Simulation summary

With rigid-ion Morse (force field), we obtain for ilmenite-type zinc metatitanate in R-3, no. 148 an atomic volume of 10 Å³/atom.
Calculations on a nanosheet of YPSe4 in P-1, no. 2 (1L) with HSE06+D3(BJ) yield a calculated band gap E_g of 2.4 eV.
With HSE06+D3, we obtain for Li2SeI6 in R-3, no. 148 a calculated band gap E_g of 2.5 eV.
With HSE03, we obtain for AlVO4 in Cmcm a calculated E_g (direct) of 4.543 eV.
Calculations on a neutral La interstitial in La6CN2O3 in C2/m (36-atom cell) with WC yield a DOS within ~0.4 eV of E_F of 0.327 states/eV per atom.
With SOGGA, we obtain for the (100) YRh2Zn4 surface in P42/mnm, no. 136 (14.7 Å thin film) (remark: doubtful: it includes the strain energy of another functional's geometry) a specific surface energy of 1.8 J/m².
Calculations on the (100) zircon-type EuCrO4 surface (3.6 Å thin film) with r2SCAN yield an E_vac − E_F of 4.4 eV.
With r2SCAN, we obtain for a neutral cobalt monovacancy (V_Co) in LaCoN3 in P-1, no. 2 (supercell size: 30 atoms) a net magnetic moment of the simulation cell (spin only) of 1 μB and a highest spin magnetic moment among all atomic sites of 1.212 μB.
With PBEsol, we obtain for the (100) Y2Pt2In surface in P4/mbm, no. 127 (3.8 Å thin film) an E_vac − E_F of 2.9 eV.
Calculations on a nanosheet of Sr2ZnO2I2 in I4/mmm, no. 139 (1L) with r2SCAN+D3(BJ) yield a valence band maximum below the vacuum level of 5.4 eV.
Calculations on the (11-20) Li2YO6I surface in R-3, no. 148 (7.7 Å thin film) with r2SCAN yield a conduction band minimum below the vacuum level of 5.2 eV.
With r2SCAN, we obtain for a titanium-for-tin substitution (Ti_Sn) in A15 V3Sn in Pm-3n, no. 223 (with 12.5% titanium) a DOS within ~0.4 eV of E_F of 1.197 states/eV per atom.
Calculations on the (110) surface of Sc4TiN5 in I4/mmm (4.4 Å film) with HSEsol yield a calculated band gap E_g of 0.0 eV.
Calculations on a germanium-for-oxygen substitution (Ge_O) (site 3 of 3) in calcium metavanadate (CaV2O6) in C2/m, no. 12 (1 out of 18) with r2SCAN (remark: doubtful: differences from other cells or methods may come from unequal k-meshes, smearings or other settings) yield a highest spin magnetic moment among all atomic sites of 0.773 μB.
Calculations on La2RuSi in R3m, no. 160 with LDA yield a DOS within ~0.2 eV of E_F of 1.020 states/eV per atom and an average Fermi velocity of 2.174 10⁵ m/s.
Calculations on the (100) Sc2Cr2CSi2 surface in C2/m, no. 12 (12.7 Å thin film) with PBEsol yield a mean nearest-neighbour distance of 2.138 angstrom, a slab thickness between the outermost nuclei of 11.85 angstrom and a minimum distance between any two atoms of 1.823 angstrom.
With HSE06, we obtain for Hg3ZnS4 in Cm a calculated band gap E_g of 0.9 eV.
Calculations on the (101) surface of Mg2TaPt3 in P4/mmm (11.1 Å film) with r2SCAN+SOC yield an E_vac − E_F of 4.2 eV.
With TM, we obtain for an antimony-for-lead substitution (Sb_Pb) (site 2 of 2) in lead(II) oxide (PbO) in P63mc, no. 186 (1 out of 16) (remark: doubtful: it includes the strain energy of another functional's geometry) a substitution energy E_sub of 0.3 eV.
Calculations on the (110) BaSr2Zn surface in P4/mmm, no. 123 (11.2 Å thin film) with r2SCAN+SOC yield a calculated band gap E_g of 0.0 eV.
With r2SCAN, we obtain for a neutral O vacancy (site 3 of 3) in K2BaCuN6O12 in Fmmm (44-atom cell) (remark: doubtful) a net magnetic moment of the simulation cell (spin only) of 0.000 μB.
With HSE06, we obtain for the (0001) Zr6Ti12O surface in R-3m, no. 166 (9.6 Å thin film) a DOS within ~0.2 eV of E_F of 1.116 states/eV per atom.
Calculations on an indium-for-aluminum substitution (In_Al) in CuZn2AlTe4 in I-42m, no. 121 (1 out of 5) with HSE06 yield a calculated largest spacing between adjacent energy levels near the Fermi level of 2.008 eV and a calculated electronic gap between occupied and empty levels of 2.008 eV.
With r2SCAN, we obtain for a tin-for-zinc substitution (Sn_Zn) in Mg5Ag5Zn2 in C2/m, no. 12 (1 out of 6) a DOS within ~0.4 eV of E_F of 0.284 states/eV per atom.
Calculations on a tin-for-platinum substitution (Sn_Pt) in Cr3PtN in Pm-3m, no. 221 (with 14.3% tin) with PBEsol (remark: doubtful: the cells may be in different spin or electronic states, so their differences needn't come from the stated change) yield a net magnetic moment of the simulation cell (spin only) of 2.878 μB.
Calculations on Sn2Si3GeSe12 in P1, no. 1 with PBEsol+D3(BJ) (remark: doubtful) yield a hole conductivity effective mass (directional harmonic mean) of 0.971 m₀.
With HSE06, we obtain for a neutral niobium monovacancy (V_Nb) (site 1 of 3) in Nb7Ru in I4/mmm, no. 139 (supercell size: 32 atoms) a DOS within ~0.4 eV of E_F of 0.762 states/eV per atom.
Calculations on the (11-20) ordered Hg0.75Zn0.25Te surface in R3m, no. 160 (4.5 Å thin film) with HISS yield a valence band maximum below the vacuum level of 5.8 eV.
Calculations on a neutral yttrium-on-gallium antisite defect (Y_Ga) in YPt3Ga4 in P4/mmm, no. 123 (supercell size: 32 atoms) with r2SCAN yield an average outward displacement of the defect's nearest neighbors of 0.171 angstrom and a maximum host-atom displacement Δr_max of 0.233 angstrom.
Calculations on MoPt2S5Te in Cm, no. 8 with r2SCAN+rVV10 yield a hole conductivity effective mass (directional harmonic mean) of 0.817 m₀.
With vdW-DF3-opt2, we obtain for Sc6Co3As2P in C2, no. 5 a DOS within ~0.4 eV of E_F of 0.718 states/eV per atom and an excess enthalpy over a mechanical mixture of Amm2 Sc2CoAs and Amm2 Sc2CoP of 2.721 meV per atom.
Calculations on BaSr2RhO5 in Immm with PBEsol yield a DOS within ~0.2 eV of E_F of 0.433 states/eV per atom and a highest spin magnetic moment among all atomic sites of 0.000 μB.